DFT results

Compound & Space group & System & Functional & Remark & Result \\
\hline
polar orthorhombic HfO2 (space group 29) with cation-site Er at 6.25% and compensating O vacancies on 1.56% of the O sublattice & - & fully relaxed, single Hf30Er2O63 SQS & DFT-PBEsol & not checked against measurements; 4f levels left out & computed bandgap energy (counting any defect levels) 3.41 eV \\
Nb & Im-3m & self-supporting film (orientation (111), thickness 0.48 nm), 5 monolayers, 300 K, transport along [1-21] & DFT-r2SCAN & not checked against measurements & ballistic conductance normalised to width 3.96 G₀/nm; ballistic electrical conductance divided by cross-section area 0.640 ×10¹⁵ S/m²; ballistic conductance per unit area relative to bulk 0.345; conductivity ratio σ/σ_bulk assuming equal, constant relaxation times 0.202 \\
Mo & Im-3m & isotropic in-plane tensile strain, (110) orientation, out-of-plane lattice spacing optimized & DFT-r2SCAN & - & lowest phonon frequency at 8% biaxial strain (small-supercell wavevectors, translational modes excluded, negative if imaginary) 2.47 THz \\
the gas-phase reaction [InMe2(vinyl)]2 → 2 InMe2(vinyl) & - & - & a collision-limit estimate on ωB97M(2)//PBE0-D3(BJ) & not checked against measurements & upper-bound log10 k(p→∞) at 200 °C, with k in s⁻¹ 10.2; upper-bound log10 k(p→∞) at 300 °C, with k in s⁻¹ 11.8; upper-bound log10 k(p→∞) at 400 °C, with k in s⁻¹ 12.9 \\